## pristine Co(0001), Si atom (bonded to N and 3 C) of intact adsorbed SiMe3(NMe2), adsorbate coverage of 1.19 per nm²
r2SCAN ΔSCF on r2SCAN+rVV10 geometries results
remark: its lab check passed, but had no case like this; the hole is probably overscreened in this small cell
Si 2p3/2 core-level binding energy (CLBE, Fermi-level reference, aligned to one measured peak): 101.04 eV

## clean GaN(10-10), gain peak (mostly the O-H stretch of OH bonded to Ga) in the infrared difference spectrum (after less before, reacting groups only, field normal to the surface, 20 cm-1 line width) of the step H2O(g) → OH* + H* (at two bonded surface atoms (bare Ga and bare N)), 1.3 nm² cell
r2SCAN+rVV10 results
remark: not checked against measurements; the product may have lower forms
gain in integrated IR intensity per cell, taken as that of one line of matching height: 1.0 km/mol